Computed values

r2SCAN meta-GGA run on SrCa2YRh (#123) finished: Sr-4d N(EF) per eV per Sr atom = 0.53, Ca-3d N(EF) per eV per Ca atom = 0.28, Y-4d N(EF) per eV per Y atom = 0.74, Rh-4d N(EF) per eV per Rh atom = 0.13
r2SCAN meta-GGA run on CaLa2C (P-3m1) finished: Ca-3d N(EF) per eV per Ca atom = 0.55, La-5d N(EF) per eV per La atom = 0.81, La-4f N(EF) per eV per La atom = 0.058, C-2p N(EF) per eV per C atom = 0.084
r2SCAN meta-GGA run on MnAl3 (#62) finished: Mn-3d N(EF) per eV per Mn atom = 0.54, Al-3p N(EF) per eV per Al atom = 0.19
r2SCAN meta-GGA run on LaFe2Al3 (#191) finished: La-5d N(EF) per eV per La atom = 0.62, La-4f N(EF) per eV per La atom = 0.056, Fe-3d N(EF) per eV per Fe atom = 0.98, Al-3p N(EF) per eV per Al atom = 0.21
r2SCAN meta-GGA run on TiFePtZn (#216) finished: Ti-3d N(EF) per eV per Ti atom = 0.38, Fe-3d N(EF) per eV per Fe atom = 0.50, Pt-5d N(EF) per eV per Pt atom = 0.12, Zn-3d N(EF) per eV per Zn atom = 0.009
r2SCAN meta-GGA run on Ba4CaMg3 (Pmmm) finished: Ba-5d N(EF) per eV per Ba atom = 0.97, Ca-3d N(EF) per eV per Ca atom = 0.42
r2SCAN meta-GGA run on Nb2Mn3Ir (#5) finished: Nb-4d N(EF) per eV per Nb atom = 1.23, Mn-3d N(EF) per eV per Mn atom = 0.63, Ir-5d N(EF) per eV per Ir atom = 0.38
r2SCAN+U run on BiW4O12 (#69) finished: Bi-6s N(EF) per eV per Bi atom = 0.00, Bi-6p N(EF) per eV per Bi atom = 0.006, W-5d N(EF) per eV per W atom = 0.38, O-2p N(EF) per eV per O atom = 0.024
r2SCAN+rVV10 run on Y5Te2 (C2/c) finished: Y-4d N(EF) per eV per Y atom = 0.87, Te-5s N(EF) per eV per Te atom = 0.010, Te-5p N(EF) per eV per Te atom = 0.074
r2SCAN meta-GGA run on Yb2MnH6 (Fm-3m) finished: Yb-5d N(EF) per eV per Yb atom = 0.061, Yb-4f N(EF) per eV per Yb atom = 4.33, Mn-3d N(EF) per eV per Mn atom = 0.47, H-1s N(EF) per eV per H atom = 0.003
r2SCAN meta-GGA run on CrMnFeGe (I-4m2) finished: Cr-3d N(EF) per eV per Cr atom = 0.62, Mn-3d N(EF) per eV per Mn atom = 0.46, Fe-3d N(EF) per eV per Fe atom = 0.88, Ge-4s N(EF) per eV per Ge atom = 0.028, Ge-4p N(EF) per eV per Ge atom = 0.19
r2SCAN meta-GGA run on Na2CrPuS4 (#10) finished: Cr-3d N(EF) per eV per Cr atom = 0.12, Pu-6d N(EF) per eV per Pu atom = 0.005, Pu-5f N(EF) per eV per Pu atom = 0.14, S-3p N(EF) per eV per S atom = 0.032